DFT results

With r2SCAN, we obtain for CdSiF6 (Fm-3m) an average volume per atom of 14.9 Å³ per atom. Calculations on Tl3BiSe3 (R3m) with PET-OMAD-S (machine-learned potential) yield a min. optical phonon freq. at Γ (imag. as negative) of 25.51 cm^-1. With r2SCAN, we obtain for InGa2B2As5 (R3m) (at 1.5 GPa) a cell length a of 3.796 angstrom, a c-axis length of 47.54 angstrom, a crystal density of 5.462 g/cc and a mean nearest-neighbour distance of 2.241 angstrom. With MACE-MPA-0 (machine-learned potential), we obtain for SrTi2N3 (Immm) a ΔHf of -1.50 eV atom⁻¹.